Bi2 K4 O1 (space group I4/mmm) | r2SCAN | minimum plasma energy over polarizations: 0.64 eV | ratio of the two largest principal plasma energies (smaller/larger): 1 | total solar absorptance of a smooth, flat surface: 41 % | luminous transmittance in daylight (10 nm film): 79 % | LSPR quality factor −ε′/ε″ (λ = 633 nm): 1.65 | optical reflectance for 633 nm light: 60 %
Au2 In1 Li4 Sn1 (space group P-4m2) | r2SCAN | minimum plasma energy over polarizations: 5.67 eV | ratio of the two largest principal plasma energies (smaller/larger): 1 | total solar absorptance of a smooth, flat surface: 24 % | luminous transmittance in daylight (10 nm film): 70 % | LSPR quality factor −ε′/ε″ (λ = 633 nm): 3.57 | optical reflectance for 633 nm light: 86 %
Ca1 P4 Th3 (space group Pm-3m) | r2SCAN | minimum plasma energy over polarizations: 4.17 eV | ratio of the two largest principal plasma energies (smaller/larger): 1 | total solar absorptance of a smooth, flat surface: 62 % | luminous transmittance in daylight (200 nm film): 1 % | LSPR quality factor −ε′/ε″ (λ = 555 nm): 0.00 | optical reflectance for 555 nm light: 30 %
N1 Nb1 O5 Sr2 W1 (space group Pmmm), wavelength: 633, thickness: 10 | r2SCAN | minimum plasma energy over polarizations: 2.73 eV | ratio of the two largest principal plasma energies (smaller/larger): 0.90 | spectral width of the transparent region above the lowest plasmon frequency: 0.78 eV | optical reflectance for 633 nm light: 80 % | LSPR quality factor −ε′/ε″ (λ = 633 nm): 4.01 | lightness index L*: 67
LaTiN2 (space group P4/nmm) | r2SCAN+rVV10 | minimum plasma energy over polarizations: 3.45 eV | ratio of the two largest principal plasma energies (smaller/larger): 1 | total solar absorptance of a smooth, flat surface: 55 % | luminous transmittance in daylight (10 nm film): 78 % | LSPR quality factor −ε′/ε″ (λ = 633 nm): 0.56 | optical reflectance for 633 nm light: 46 %
Al1 Hf4 S4 Se4 (space group F-43m) | r2SCAN+rVV10 | minimum plasma energy over polarizations: 1.84 eV | ratio of the two largest principal plasma energies (smaller/larger): 1 | total solar absorptance of a smooth, flat surface: 74 % | luminous transmittance in daylight (200 nm film): 13 % | LSPR quality factor −ε′/ε″ (λ = 555 nm): 0.00 | optical reflectance for 555 nm light: 23 %
As1 Bi4 Mg5 Se15 Y15 (space group P4/mmm), wavelength: 555, thickness: 200 | r2SCAN+rVV10 | minimum plasma energy over polarizations: 3.25 eV | ratio of the two largest principal plasma energies (smaller/larger): 1 | optical reflectance for 555 nm light: 10 % | LSPR quality factor −ε′/ε″ (λ = 555 nm): 0.00 | lightness index L*: 41 | redness (a*): 10
LiCaPdAgSb2 (space group R3m) | r2SCAN+rVV10 | minimum plasma energy over polarizations: 3.89 eV | ratio of the two largest principal plasma energies (smaller/larger): 1 | total solar absorptance of a smooth, flat surface: 44 % | luminous transmittance in daylight (10 nm film): 84 % | LSPR quality factor −ε′/ε″ (λ = 633 nm): 0.58 | optical reflectance for 633 nm light: 36 %